Calculated properties

| crystal | space group | system | method | remark | distance between Co and its nearest neighbor Te in the -1 charge state [Å] | Δr(Co) from the lattice site, q = -1 [Å] |
|---|---|---|---|---|---|---|
| rhombohedral Bi$_{2}$Te$_{3}$ | R$\bar{3}$m, no. 166 | cobalt-for-bismuth substitution (CoBi) | HSE06 | this charge state isn't settled | 2.80 | 0.17 |